DFT results

HSE06 predicts that MoTiN in Pmn2_1, no. 31 has a formation energy of -0.94 eV/atom. AM05 gives Ti3Si in Cmcm, no. 63 (remark: doubtful: it includes the strain energy of another functional's geometry) a formation energy of -0.54 eV/atom. AM05 predicts that Rb2IBrF2 in Cmcm, no. 63 (remark: doubtful: it includes the strain energy of another functional's geometry) has a formation energy of -1.80 eV/atom. PBEsol gives beta-AuTi3 in Pm-3n, no. 223 a formation energy of -0.42 eV/atom. HSE06 predicts that Co2LaGeP in I4mm, no. 107 (remark: doubtful: it includes the strain energy of another functional's geometry) has a formation energy of -0.75 eV/atom. LDA predicts that Ga2ZnS2Te2 in P1, no. 1 has a formation energy of -0.58 eV/atom. PBEsol gives AlIrRuTa in Pmmm, no. 47 a formation energy of -0.61 eV/atom. RPA@r2SCAN gives boron phosphide (BP) in P6_3/mmc, no. 194 a formation energy of 0.84 eV/atom. In experiments on BP (cubic, F-43m), the formation enthalpy is -27.6 kcal/mol (298 K). PBEsol predicts that Sc2ZrZn in P4/mmm has a formation energy of -0.20 eV/atom. r²SCAN gives AlScF6 in Fm-3m, no. 225 a formation energy of -4.07 eV/atom. LDA gives SnZnAu2Sr in I-4m2, no. 119 a formation energy of -0.54 eV/atom. PBEsol predicts that Cs2RuZnC6N6 in Fm-3m has a formation energy of -0.16 eV/atom. r2SCAN+SOC predicts that SnAu5 in C2, no. 5 (remark: doubtful: it includes the strain energy of another functional's geometry) has a formation energy of 0.00 eV/atom. Experimentally, SnAu5 (ζ′, hcp, R32) has a formation enthalpy of -34.8 kJ/mol. PBEsol gives TiMoPtNi in Pmmm a formation energy of -0.44 eV/atom. PET-MAD-S 1.6 (machine-learned potential) gives TlKI2 in R3m, no. 160 a formation energy of -1.34 eV/atom. RPA@r2SCAN predicts that InNaGeO4 in I-4, no. 82 (remark: doubtful: it includes the strain energy of another functional's geometry) has a formation energy of -1.87 eV/atom. HSE06 predicts that CuAgAu2 in Immm, no. 71 has a formation energy of -0.04 eV/atom. HSE06 gives AuSb in P6_3/mmc, no. 194 (remark: doubtful: it includes the strain energy of another functional's geometry) a formation energy of 0.01 eV/atom. LDA gives ZnHg3SeTe3 in Cm, no. 8 (remark: doubtful: it includes the strain energy of another functional's geometry) a formation energy of -0.21 eV/atom. r²SCAN predicts that Zn3Mg3S2Te4 in P3m1, no. 156 has a formation energy of -0.91 eV/atom. r2SCAN+SOC gives PbSr2S3 in P-3m1, no. 164 a formation energy of -1.84 eV/atom. HSE06 gives Ga2Fe in Fddd, no. 70 a formation energy of 0.36 eV/atom. SCAN+rVV10 predicts that CsRb2As in Fm-3m has a formation energy of -0.40 eV/atom. LDA predicts that SrRa3Se4 in Cmmm, no. 65 has a formation energy of -1.95 eV/atom.